First-principles data

YFe2Ni3 (Cmmm) by r2SCAN meta-GGA -> formation energy -0.2 eV/atom
beta-pyrochlore RbOs2O6 by r2SCAN+rVV10 -> formation energy -1.4 eV/atom
LiFe2N2 (P-4m2) by r2SCAN meta-GGA -> formation energy -0.1 eV/atom
WTc2Si (Fm-3m) by rev-vdW-DF2 -> formation energy -0.2 eV/atom
TlMnCl3 (No. 62) by r2SCAN+U+rVV10 -> formation energy -1.5 eV/atom
TiMo8Pt (No. 99) by GGA-PBE -> formation energy -0.1 eV/atom
NaCaAu (No. 216) by r2SCAN meta-GGA -> formation energy -0.4 eV/atom
Mn3MoN4 (No. 215) by r2SCAN meta-GGA -> formation energy -0.6 eV/atom
α-NaMnO2 (No. 12) by r2SCAN meta-GGA -> formation energy -2.1 eV/atom
Na2MgCl4 (No. 55) by GGA-PBE -> formation energy -1.9 eV/atom
LiMn2VS4 (No. 121) by GGA-PBE -> formation energy -0.8 eV/atom
Ca2MnCrO6 (C2/m) by r2SCAN+U -> formation energy -2.6 eV/atom
Pm2MgO4 (No. 55) by r2SCAN meta-GGA -> formation energy -3.4 eV/atom
Nb2AlC MAX phase by r2SCAN+rVV10 -> formation energy -0.6 eV/atom
SrPd2Cd2 (No. 139) by r2SCAN+rVV10 -> formation energy -0.4 eV/atom
WNBr3 (No. 26) by r2SCAN+rVV10 -> formation energy -0.5 eV/atom
CsZn3ScSe5 (No. 160) by r2SCAN meta-GGA -> formation energy -1.2 eV/atom
NaRh2B2 (No. 70) by r2SCAN meta-GGA -> formation energy -0.3 eV/atom
RuP4H4 (No. 23) by r2SCAN meta-GGA -> formation energy -0.2 eV/atom
LiZnSb (No. 216) by r2SCAN meta-GGA -> formation energy -0.5 eV/atom
LiAgO (No. 139) by GGA-PBE -> formation energy -1.0 eV/atom
CrBrCl (Cm) by r2SCAN+rVV10 -> formation energy -1.2 eV/atom
ScMoF6 (No. 148) by r2SCAN+U -> formation energy -3.5 eV/atom
TiVN2 (No. 141), spin-paired calculation by r2SCAN meta-GGA -> formation energy -1.5 eV/atom